First-principles data

crystal	space group	system	theory	a_iso(¹⁴N) [MHz]	¹⁴N dipolar HFCC A_dip (A∥ = A_iso + 2A_dip) [MHz]	e²Qq/h (¹⁴N) [MHz]	net spin within the atom's Voronoi cell [electrons]
wurtzite AlN	P63mc	Ga on Al's site next to a vacancy of N, charge -2, spin 1/2, about Cs symmetry, nucleus: N with 3 Al at 1.85 to 1.86 Å and 1 Ga at 2.06 Å, 4.3 Å from the atom with the most spin, mean of 2 alike	DD-PBE0 on HSE06 geometries	7.13	0.84	0.72	0.018